First-principles data

HfO2 [#29], C-for-O substitution (CO), Wyckoff 4a site, coordinated by 4 Hf and 3 O, mean neighbour distance 2.33 Å by DFT-r2SCAN (remark: this charge state isn't settled) -> shortest C–O separation, defect charge +6 1.38 Å, displacement of C from the lattice site in charge state +6 1.87 Å, shortest C–O separation, defect charge +4 1.42 Å, displacement of C from the lattice site in charge state +4 1.41 Å, shortest C–O separation, defect charge +3 1.40 Å, displacement of C from the lattice site in charge state +3 1.53 Å
Pb2ZrTiO6 [#160], C-for-Zr substitution (CZr) by DFT-r2SCAN (remark: this charge state isn't settled) -> shortest C–O separation, defect charge +1 1.29 Å, displacement of C from the lattice site in charge state +1 1.00 Å, shortest C–O separation, defect charge 0 1.29 Å, displacement of C from the lattice site in charge state 0 0.96 Å, shortest C–O separation, defect charge -2 1.29 Å, displacement of C from the lattice site in charge state -2 0.56 Å
YAG (Y3Al5O12) [Ia-3d], C on Al's site, on the 24d site with 4 O neighbours at a mean 1.77 Å by DFT-HSE06 -> shortest C–O separation, defect charge +1 1.28 Å, displacement of C from the lattice site in charge state +1 0.58 Å, shortest C–O separation, defect charge -1 1.30 Å, displacement of C from the lattice site in charge state -1 1.29 Å
A-type La2O3, C-for-La substitution (CLa) by DFT-r2SCAN -> shortest C–O separation, defect charge +1 1.31 Å, displacement of C from the lattice site in charge state +1 0.79 Å, shortest C–O separation, defect charge -1 1.29 Å, displacement of C from the lattice site in charge state -1 1.70 Å
rutile TiO2 [#136], interstitial C (C_i) by DD-RSH-CAM (remark: this charge state isn't settled) -> shortest C–O separation, defect charge +4 1.28 Å, shortest C–O separation, defect charge +3 1.27 Å
monoclinic ZrO2 [P21/c], interstitial C by DFT-HSE06 -> shortest C–O separation, defect charge +4 1.28 Å, shortest C–O separation, defect charge +2 1.31 Å, shortest C–O separation, defect charge 0 1.46 Å
tetragonal SnO, C-for-Sn substitution (CSn) by DFT-HSE06 -> shortest C–O separation, defect charge 0 1.31 Å, displacement of C from the lattice site in charge state 0 1.00 Å
rhombohedral YOF [R-3m], C on Y's site by DD-RSH-CAM -> shortest C–O separation, defect charge +1 1.25 Å, displacement of C from the lattice site in charge state +1 1.32 Å, shortest C–O separation, defect charge -1 1.29 Å, displacement of C from the lattice site in charge state -1 1.53 Å, shortest C–O separation, defect charge -3 1.26 Å, displacement of C from the lattice site in charge state -3 1.97 Å
rhombohedral BaTiO3, C-for-Ba substitution (CBa) by DFT-HSE06 -> shortest C–O separation, defect charge +2 1.27 Å, displacement of C from the lattice site in charge state +2 1.77 Å, shortest C–O separation, defect charge +1 1.27 Å, displacement of C from the lattice site in charge state +1 1.75 Å, shortest C–O separation, defect charge 0 1.35 Å, displacement of C from the lattice site in charge state 0 1.36 Å
α-Ga2O3 [R-3c], interstitial C by DD-RSH-CAM (remark: this charge state isn't settled) -> shortest C–O separation, defect charge +4 1.28 Å, shortest C–O separation, defect charge +2 1.42 Å, shortest C–O separation, defect charge -1 1.32 Å, shortest C–O separation, defect charge -2 1.41 Å